First-principles data

crystal  space group  experiment  method  heat of formation [eV per atom]
Pb₃Po₂Se  P-3m1  -  r2SCAN+rVV10  -0.43
RhZn2  I4/mmm  -  r2SCAN  -0.37
Mg₃Ir₂H₄  Cmmm  -  PBEsol  -0.40
potassium isocyanate  P-3m1  -  r2SCAN  -1.06
K₂AlHTe₂  Ibam  -  r2SCAN+rVV10  -0.68
Li4MoO5  Cc  -  r2SCAN+rVV10  -2.31
Cs₂KSb  P6₃/mmc  -  r2SCAN+rVV10  -0.57
diantimony tritelluride  C2/m  Sb2Te3 (rhombohedral, R-3m): formation enthalpy -56.5 kJ/mol (298 K)  optB86b-vdW  -0.11
AgYTe₂  P-42₁m  -  r2SCAN  -1.09
Nb₂W₂Al₁₁  C2/m  -  PBE  -0.27
Al(SeH)Se  Pma2  -  r2SCAN+D4  -0.62
GaB₂P₃O₁₂  I-4  -  r2SCAN  -2.41